Simulation summary

crystal	symmetry	theory	mixing enthalpy with respect to Fm-3m NaF and Fm-3m KF [meV per atom]
KNa3F4	Pm-3m	PET-MAD-S 1.6 (machine-learned potential)	87.95